Computed values

Sn2CrTe2F2 (P-4m2, No. 115), +1.5% biaxial strain in the (001) plane; HSE06 (remark: not the ground state); largest on-site spin moment: 3.870 μ_B